Computed values

Within rev-vdW-DF2, RhF6* + Al* → RhF5* + AlF* on Rh(111) (11.9 Al/nm² precoverage) (in-plane cell area 1.01 nm²) (remark: this method missed its lab check on clean surfaces' barriers; it may split as it lands; the surface itself rearranges; the layer rearranges into a higher form than its reference, and a lower one may exist; the search may have missed a lower arrangement of the layer; the saddle is mainly another motion than the bond's breaking; further bonds break past the saddle) is found to have an activation energy relative to the separately adsorbed reactants of 0.33 eV.
the reaction TiCl4* + SiCl3* → TiCl3* + SiCl4* on Si/Ti-terminated Ti5Si3(0001) was studied in r2SCAN+rVV10//rev-vdW-DF2 (remark: the same calculation in rev-vdW-DF2 missed its lab check; run without spin, with rev-vdW-DF2's change with spin added; the program warned about an electronic state; a much lower path may exist; only an estimate, as no saddle converged; further bonds break past the saddle), where its activation energy relative to the separately adsorbed reactants equals 2.12 eV.
the reaction RuOF4* + Zn* → RuOF3* + ZnF* on Ru(0001) precovered with 15.7 Zn per nm² (1.02 nm² cell) was studied in RPBE//rev-vdW-DF2 (remark: an adsorbed state may be short-lived; the path may rise further; the barrier may be too low, as DFT didn't follow the whole path; a lower minimum lies just before the saddle; only an estimate, as no saddle converged), where its activation energy relative to the separately adsorbed reactants equals 0.12 eV.
the reaction CH* + O* → OH* + C* on Ir(100) was studied in RPBE//rev-vdW-DF2, where its activation energy relative to the separately adsorbed reactants equals 1.51 eV.
Within r2SCAN+rVV10//rev-vdW-DF2, the reaction Al(CH3)* + H* → Al* + CH4* on Al/Cu-terminated θ-CuAl2(101) (remark: the same calculation in rev-vdW-DF2 missed its lab check) is found to have an activation energy relative to the separately adsorbed reactants of 1.76 eV.
Within optB88-vdW//rev-vdW-DF2, the reaction H2* + Cl* → HCl* + H* on Si-terminated MnP-type RhSi(011) (axes b < a < c) precovered with 8.8 Cl per nm² (in-plane cell area 1.58 nm²) (remark: the same calculation in rev-vdW-DF2 missed its lab check on clean surfaces' barriers) is found to have an activation energy relative to the separately adsorbed reactants of 0.71 eV and an activation barrier for the back reaction starting from separately adsorbed products of 0.66 eV.
MoOF4* + B* → MoOF3* + BF* on Mo(110) (23.2 B/nm² precoverage) (in-plane cell area 1.12 nm²) was studied in RPBE//rev-vdW-DF2 (remark: the barrier may be too high, as the path starts above the reactants' lowest state; the barrier may be too low, as DFT didn't follow the whole path; DFT didn't follow the whole path), where its activation energy relative to the separately adsorbed reactants equals 0.69 eV.
the reaction MoF6* + SiCl3* → MoF5* + SiCl3F* on Mo/Si-terminated tetragonal MoSi2(110) was studied in rev-vdW-DF2 (remark: this method missed its lab check; DFT didn't follow the whole path), where its activation energy relative to the separately adsorbed reactants equals 0.58 eV.
the reaction Al(C2H5)2* + CuCl* → Al(C2H5)2Cl* + Cu* on Al/Cu-terminated η2-CuAl(001) (axes b < c < a) was studied in RPBE//rev-vdW-DF2 (remark: the path's real top is probably higher; only an estimate, as no saddle converged), where its activation energy relative to the separately adsorbed reactants equals 0.65 eV.
Within rev-vdW-DF2, the reaction Ti(CH3)Cl3* + H* → Ti(CH3)Cl2* + HCl* on Si-terminated C54-TiSi2(111) precovered with 17.6 H per nm² (in-plane cell area 1.36 nm²) (remark: this method missed its lab check on clean surfaces' barriers; the surface itself rearranges; the layer rearranges into a higher form than its reference, and a lower one may exist; it may split as it lands; the layer has a lower arrangement that the search missed; the barrier may be far too high, as the path may not begin at the reactant's lowest pose; the search may have missed a lower arrangement of the layer; may include a further rebuilding of the surface) is found to have an activation energy relative to the separately adsorbed reactants of 3.11 eV.
Within RPBE//rev-vdW-DF2, the reaction Hf(NH)Br* + H* → Hf(NH)* + HBr* on Hf/N-terminated HfN(100) (remark: freeing the products takes more than this barrier; probably too high; only an estimate, as no saddle converged; a reactant or product has no intact minimum) is found to have an activation energy relative to the separately adsorbed reactants of 3.35 eV.
Within RPBE//rev-vdW-DF2, the reaction Ru(Me-amd)2* + H* → Ru(Me-amd)* + HMe-amd* on Al/Ru-terminated RuAl(110) (HMe-amd: N,N'-dimethylacetamidine, Me-amd: N,N'-dimethylacetamidinate) (remark: the saddle is only one stage's, and another may be higher; the barrier may be far too high, as the path may not begin at the reactant's lowest pose; DFT didn't follow the whole path) is found to have an activation energy relative to the separately adsorbed reactants of 2.56 eV.
the Ti(CH3)Cl3* + H* → Ti(CH3)Cl2* + HCl* step on the (100) surface of TiN with mixed N/Ti termination was studied in RPBE//rev-vdW-DF2 (remark: freeing the products takes more than this barrier; the path's real top is probably higher; only an estimate, as no saddle converged; a reactant or product has no intact minimum), where its activation energy relative to the separately adsorbed reactants equals 1.91 eV.
Within r2SCAN+rVV10//rev-vdW-DF2, the surface reaction NH3_ads + O_ads → NH2_ads + OH_ads on Al-terminated Ni2Al3(10-11) (remark: the same calculation in rev-vdW-DF2 missed its lab check) is found to have an activation energy relative to the separately adsorbed reactants of 0.45 eV.
Within rev-vdW-DF2, the reaction ZrBr4* + AlI3* → AlBrI3* + ZrBr3* on Al-terminated D023-ZrAl3(110) (remark: this method missed its lab check; further bonds break past the saddle) is found to have an activation energy relative to the separately adsorbed reactants of 1.59 eV.
the reaction WO2Cl2* + Si* → WO2Cl* + SiCl* on Si-terminated tetragonal WSi2(112) precovered with 12.9 O per nm² (in-plane cell area 1.24 nm²) was studied in optB88-vdW//rev-vdW-DF2 (remark: the same calculation in rev-vdW-DF2 missed its lab check on clean surfaces' barriers; the surface itself rearranges; an adsorbed state may be short-lived; it may split as it lands; the layer rearranges into a higher form than its reference, and a lower one may exist; the barrier may be far too high, as the path may not begin at the reactant's lowest pose; may include a further rebuilding of the surface; only an estimate, as no saddle converged), where its activation energy relative to the separately adsorbed reactants equals 4.01 eV.
Within optB88-vdW//rev-vdW-DF2, Ni(CH2CHCH2)2* + H* -> Ni(CH2CHCH2)* + CH3CHCH2* on Al/Ni-terminated NiAl(110), H precoverage 10.7 per nm² (in-plane cell area 0.94 nm²) (remark: the same calculation in rev-vdW-DF2 missed its lab check on clean surfaces' barriers; the layer rearranges into a higher form than its reference, and a lower one may exist) is found to have an activation energy relative to the separately adsorbed reactants of 1.00 eV.
Within optB88-vdW//rev-vdW-DF2, the surface step W(CH3)6* + O* → W(CH2)(CH3)5* + OH* on the (110) face of tungsten (remark: the same calculation in rev-vdW-DF2 missed its lab check) is found to have an activation energy relative to the separately adsorbed reactants of 1.21 eV.
the surface step NiCl2* + B* → NiCl* + BCl* on the (111) face of nickel was studied in r2SCAN+rVV10//rev-vdW-DF2 (remark: the same calculation in rev-vdW-DF2 missed its lab check; the saddle is only one stage's, and another may be higher; a lower path, on which other bonds change too, may exist; DFT didn't follow the whole path), where its activation energy relative to the separately adsorbed reactants equals 0.63 eV.
Within optB88-vdW//rev-vdW-DF2, the reaction MoCp2* + H* → Mo(Cp)* + CpH* on Si-terminated Mo5Si3(110) (remark: the same calculation in rev-vdW-DF2 missed its lab check; the saddle is only one stage's, and another may be higher; the barrier may be far too high, as the path may not begin at the reactant's lowest pose; DFT didn't follow the whole path; the saddle is mainly another motion than the bond's breaking) is found to have an activation energy relative to the separately adsorbed reactants of 1.99 eV.
the reaction Ta(CH3)3Cl2* + Al* → Ta(CH3)3Cl* + AlCl* on Al-terminated Al3Ta(110) precovered with 17.2 Al per nm² (in-plane cell area 1.4 nm²) was studied in r2SCAN+rVV10//rev-vdW-DF2 (remark: the same calculation in rev-vdW-DF2 missed its lab check on clean surfaces' barriers; a lower path, on which other bonds change too, may exist), where its activation energy relative to the separately adsorbed reactants equals 0.44 eV.
Within RPBE//rev-vdW-DF2, the reaction Ni(tmeda)Cl2* + H* → Ni(tmeda)Cl* + HCl* on Ni/Si-terminated NiSi(111) precovered with 2.6 H per nm² (1.54 nm² cell, tmeda: tetramethylethylenediamine) (remark: an adsorbed state may be short-lived; the layer rearranges into a higher form than its reference, and a lower one may exist) is found to have an activation energy relative to the separately adsorbed reactants of 1.07 eV.